{"compound": "cubic CoSi₂ (111)/tetragonal PbTiO₃ (100) junction", "method": "r2SCAN+rVV10", "remark": "this method failed a lab check: work of separation", "work of separation [J/m²]": 1.44}
{"compound": "hexagonal NbAu₂ (112̄0)/rhombohedral SnSb₂Te₄ (0001) junction", "method": "r2SCAN+rVV10", "remark": "this method failed a lab check: work of separation", "work of separation [J/m²]": 1.27}
{"compound": "P4/nmm Ba2OTe(001) on Fm-3m CaF2(110)", "method": "r2SCAN+rVV10", "work of separation [J/m²]": 0.37, "shortest distance across [Å]": 2.80, "interface dipole [eV]": 0.53}
{"compound": "cubic TaC (100)/hexagonal SrAg₅ (101̄0) junction", "method": "r2SCAN+rVV10", "work of separation [J/m²]": 1.40, "shortest distance across [Å]": 2.43, "contact potential [eV]": 0.53}
{"compound": "tetragonal MnF₂ (100)/cubic PbS (110) junction", "method": "r2SCAN+rVV10", "work of separation [J/m²]": 0.45, "shortest distance across [Å]": 2.35, "interface dipole [eV]": 1.28}
{"compound": "cubic Co (110)/trigonal GeO₂ (101̄1) junction", "method": "r2SCAN+rVV10", "remark": "this method failed a lab check: work of separation", "work of separation [J/m²]": 1.95}
{"compound": "I4/mmm La2O2Te(103) on P-4m2 CdZnTe2(112) [zincblende (110)]", "method": "r2SCAN+rVV10", "work of separation [J/m²]": 0.60, "shortest distance across [Å]": 2.00, "interface dipole [eV]": -1.29}
{"compound": "V(110) on MgTiO3(10−14) (ilmenite structure)", "method": "r2SCAN+rVV10", "remark": "this method failed a lab check: a work of adhesion's change between two substrates", "work of separation [J/m²]": 2.45, "work of adhesion (at most twice the metal's surface energy) [J/m²]": 2.45, "contact angle [degrees]": 99}
{"compound": "Rh(001) on Ga2O3(100) (β-gallia structure)", "method": "r2SCAN+rVV10", "remark": "this method failed a lab check: a work of adhesion's change between two substrates", "work of separation [J/m²]": 1.27, "work of adhesion (at most twice the metal's surface energy) [J/m²]": 1.27, "contact angle [degrees]": 126}
{"compound": "hexagonal TaSi₂ (0001)/triclinic In₄Sn₃O₁₂ (001) junction", "method": "r2SCAN+rVV10", "remark": "this method failed a lab check: work of separation", "work of separation [J/m²]": 2.33}
{"compound": "Pm-3n W(100) on P213 CoSi(100)", "method": "r2SCAN+rVV10", "work of separation [J/m²]": 4.62, "shortest distance across [Å]": 2.34, "contact potential [eV]": 0.65}
{"compound": "Al (111) on a NiSi (210) (MnP type) substrate", "method": "r2SCAN+rVV10", "remark": "this method failed its lab check", "work of separation [J/m²]": 2.39, "work of adhesion (at most twice the metal's surface energy) [J/m²]": 2.06, "contact angle [degrees]": 0}
{"compound": "cubic CaTe (100)/tetragonal ZrO₂ (001) junction", "method": "r2SCAN+rVV10", "work of separation [J/m²]": 0.63, "shortest distance across [Å]": 2.31, "interface dipole [eV]": -0.30}
{"compound": "cubic LaZn (110)/monoclinic InTaO₄ (110) junction", "method": "r2SCAN+rVV10", "remark": "this method failed a lab check: work of separation", "work of separation [J/m²]": 2.82}
{"compound": "Tl (0001) on a Ni₂Si (210) (Co2Si type) substrate", "method": "r2SCAN+rVV10", "work of separation [J/m²]": 1.61, "work of adhesion (at most twice the metal's surface energy) [J/m²]": 0.94, "contact angle [degrees]": 0, "spacing [Å]": 2.24}
{"compound": "tetragonal HgI₂ (001)/trigonal BaMg₂P₂ (101̄1) junction", "method": "r2SCAN+rVV10", "work of separation [J/m²]": 0.52, "shortest distance across [Å]": 2.57, "interface dipole [eV]": 1.69}
{"compound": "orthorhombic HfGeTe₄ (010)/cubic HoNiSb (110) junction", "method": "r2SCAN+rVV10", "work of separation [J/m²]": 0.74, "shortest distance across [Å]": 2.46, "interface dipole [eV]": 0.78}
{"compound": "I-42d MgSiAs2(001) on Fd-3m Ge(100), fit 2", "method": "r2SCAN+rVV10", "work of separation [J/m²]": 1.51, "shortest distance across [Å]": 2.46, "interface dipole [eV]": 0.05}
{"compound": "cubic Co (111)/tetragonal HgCdTe₂ (100) [zincblende (110)] junction", "method": "r2SCAN+rVV10", "remark": "this method failed a lab check: work of separation", "work of separation [J/m²]": 1.57}
{"compound": "tetragonal AgGaS₂ (101)/orthorhombic Ag₃AsS₄ (010) junction", "method": "r2SCAN+rVV10", "work of separation [J/m²]": 0.44, "shortest distance across [Å]": 2.53, "interface dipole [eV]": -0.15}
{"compound": "cubic CaS (100)/tetragonal In₂S₃ (001) junction", "method": "r2SCAN+rVV10", "work of separation [J/m²]": 0.87, "shortest distance across [Å]": 2.68, "interface dipole [eV]": -1.28}
{"compound": "cubic YAg (111)/trigonal ZrS₂ (0001) junction", "method": "r2SCAN+rVV10", "remark": "this method failed a lab check: work of separation", "work of separation [J/m²]": 2.06}
{"compound": "Ru (0001) on a RuO₂ (110) (rutile type) substrate", "method": "r2SCAN+rVV10", "work of separation [J/m²]": 2.62, "work of adhesion (at most twice the metal's surface energy) [J/m²]": 2.62, "contact angle [degrees]": 101, "spacing [Å]": 1.41}
{"compound": "Pm-3m Sc3InN(100) on Pm-3n V3Sn(100)", "method": "r2SCAN+rVV10", "work of separation [J/m²]": 2.82, "shortest distance across [Å]": 2.01, "contact potential [eV]": -0.34}